Compound, Method, Remark, "Formation energy (against CH4(g), H2O(g) and H2(g)) [eV]"
CHCO* on Mo(321), rev-vdW-DF2, this method missed its lab check, 0.94